crystal & symmetry & theory & volume [Å³/atom] \\
\hline
hexagonal Li1 S6 Se2 Ta1 W3 & #194 & r2SCAN meta-GGA & 19 \\